[HSE03] orthorhombic Ga2 Mg3 Pd3 (Cmcm), (001) surface plane, 6.5 Å slab: calculated VBM–CBM gap = 0.0 eV
[MS0] MgTl2Cl4 (C2/m), (100) surface, 11.6 Å film: calculated minimum direct band gap = 3.949 eV
[LDA] orthorhombic Br3 Li1 Sn1 (Cmc2₁), two-dimensional (2D) nanosheet, 1-layer-thick film: cleaving energy = 0.2 J/m^2
[MACE-MPA-0 (machine-learned potential)] monoclinic S2 Se2 Y3 (C2/m): bulk modulus B = 48 GPa
[PET-OMAD-S (machine-learned potential)] hexagonal As1 N1 V2 (P6₃/mmc), Nb substitutional on vanadium, site fraction 1/16: substitution energy = 0.3 eV
[PBEsol] monoclinic Co1 Pd3 Si4 (Pm), Bi substitutional on Si (site 4 of 4), site fraction 1/16: near-Fermi-level density of states (DOS, window half-width ≈ 0.4 eV) = 0.291 states/eV per atom
[HSE06] Pb2ZrTiO6 (Cm): a = 5.975 angstrom, b lattice parameter = 5.796 angstrom, unit-cell parameter c = 7.952 angstrom
[r2SCAN+rVV10] orthorhombic CoAsS (cobalt sulfarsenide) (Pca2₁), (010) surface plane, 11.0 Å slab: E_vac − E_CBM = 4.8 eV
[HSE06] cubic K4 Nb1 O12 Ta3 (Im3̄m), vanadium substitutional on Ta, site fraction 1/6: calculated width of the largest electronic gap close to E_F = 3.486 eV, calculated energy separation between the highest filled and lowest empty states = 3.486 eV
[HSE06] hexagonal ScSe (scandium monoselenide) (P6̄m2), S substitutional on Se, site fraction 1/18: near-Fermi-level density of states (DOS, window half-width ≈ 0.4 eV) = 0.873 states/eV per atom
[TASK] monoclinic Cu₂SiS₃, Cr substitutional on Cu (site 1 of 2), with 8.33% chromium: cell spin magnetic moment = 5 Bohr magnetons, maximum local spin moment = 3.860 Bohr magnetons
[r2SCAN+SOC] monoclinic Al3 As3 In4 P4 (Cm), Si substitutional on As (site 2 of 3), site fraction 1/9 (remark: doubtful: it includes the strain energy of another functional's geometry): substitution energy = 1.9 eV
[HSE06] rhombohedral C3 N1 Sc8 (R3̄m), neutral N monovacancy, 48-atom simulation cell: near-Fermi-level density of states (DOS, window half-width ≈ 0.4 eV) = 0.380 states/eV per atom
[MS-PBEl] L12 TiRh₃, (111) surface plane, 11.0 Å slab (remark: doubtful: it includes the strain energy of another functional's geometry): surface energy = 2.4 J/m^2
[r2SCAN+D3(BJ)] cubic Ba1 Bi1 Hg1 K1 (F4̄3m): hole effective mass (harmonic mean over directions) = 0.404 m_e
[DD-r2SCANH] orthorhombic B4 N3 P1 (Amm2), neutral P monovacancy, 64-atom simulation cell: calculated width of the largest electronic gap close to E_F = 1.466 eV, calculated energy separation between the highest filled and lowest empty states = 1.466 eV, cell spin magnetic moment = 1 Bohr magnetons, maximum local spin moment = 0.169 Bohr magnetons
[HSE06] tetragonal Cu3 O4 Sr1 (P4/mmm), neutral Sr monovacancy, 32-atom simulation cell: near-Fermi-level density of states (DOS, window half-width ≈ 0.4 eV) = 0.117 states/eV per atom, spin polarisation in the vicinity of the Fermi level = 99.90 %, cell spin magnetic moment = 10 Bohr magnetons, maximum local spin moment = 0.757 Bohr magnetons
[PBEsol+DMFT] hexagonal Al6 Co1 Ge2 (P6̄2m), (101̄0) surface plane, 5.7 Å slab: largest persistent d-electron local moment in the paramagnet = 0.134 Bohr magnetons, max. instantaneous d moment = 1.325 Bohr magnetons, m*/m_band = 1.093
[r2SCAN] triclinic Al2 Ga5 In1 Sb8 (P1), neutral antisite Ga on the Al sublattice (site 1 of 2), 32-atom simulation cell: average outward displacement of the defect's nearest neighbors = -0.009 angstrom, maximum atomic displacement in the host lattice = 0.012 angstrom
[r2SCAN+rVV10] monoclinic K2 Li2 O4 Pb1 (C2/m), neutral K monovacancy, 27-atom cell, μ_i = μ_i(pure element): energy of formation = 4.0 eV
[rev-vdW-DF2] monoclinic Cd3 S2 Te1 (Cm), neutral S monovacancy (site 1 of 4), 36-atom cell, μ_i = μ_i(pure element) (remark: doubtful: it includes the strain energy of another functional's geometry): energy of formation = 2.7 eV
[r2SCAN] Sr4IrAu (P4/mmm), (101) surface, 4.2 Å film: avg. NN distance r_NN = 3.062 angstrom, film thickness measured between the outermost atomic centers = 2.862 angstrom, minimum interatomic distance = 2.893 angstrom
[HSE06] orthorhombic Co1 Cu8 (Immm) (remark: doubtful): volume = 12 Å^3/atom
[LDA] cubic Ge6 Ni7 Ti4 (Im3̄m), Co substitutional on Ni (6-fold site), site fraction 1/14: near-Fermi-level density of states (DOS, window half-width ≈ 0.4 eV) = 0.879 states/eV per atom